Computed values

GaP [F-43m] (stretched along [100], otherwise unconstrained) was studied in r2SCAN meta-GGA, where its separation of the gallium–phosphorus neighbours most extended by the load at 12.5% applied tensile strain equals 2.421 angstrom, its separation of the gallium–phosphorus neighbours most extended by the load at 15% applied tensile strain equals 2.437 angstrom, its separation of the gallium–phosphorus neighbours most extended by the load at 17.5% applied tensile strain equals 2.455 angstrom, its separation of the gallium–phosphorus neighbours most extended by the load at 20% applied tensile strain equals 2.474 angstrom, its separation of the gallium–phosphorus neighbours most extended by the load at 22.5% applied tensile strain equals 2.494 angstrom and its separation of the gallium–phosphorus neighbours most extended by the load at 25% applied tensile strain equals 2.515 angstrom.